Pca2_1 ZrO$_{2}$ (101) slab in vacuum (8 cation layers), polarization along c, 1 Cl⁻ adsorbed on the positive surface and 1 H⁺ on the negative surface per 37 Å² cell by HSE06 on r²SCAN+rVV10 geometries (remark: not checked against measurements; sensitive to the arrangement of H; the k-mesh can miss a band edge) => EA (bulk band edge, positive polar face) 2.52 eV, electron affinity from the bulk CBM at the negative polar surface 1.28 eV
a free-standing (100) film of 6 cation layers cut from antipolar orthorhombic (Pbca) HfO2, indexed on a 10.0 × 5.2 × 5.0 Å cell, with 2 × (O replaced by NH) on each face per 26 Å² cell by one-shot HSE06 on r²SCAN+rVV10 orbitals and geometries (remark: not checked against measurements; sensitive to the arrangement of H; the k-mesh can miss a band edge) => electron affinity from the bulk CBM, averaged over both surfaces 0.92 eV
slab model of the tetragonal Hf$_{0.5}$Zr$_{0.5}$O$_{2}$ (001) surface (P42/nmc, free-standing, 2 cation layers), clean symmetry-constrained slab with alternating Hf and Zr planes, indexed to a 3.6 Å × 3.6 Å × 5.2 Å cell by one-shot HSE06 on r²SCAN+rVV10 orbitals and geometries (remark: not checked against measurements; keeps its phase only while its symmetry is held; the k-mesh can miss a band edge) => electron affinity from the bulk CBM, averaged over both surfaces 2.17 eV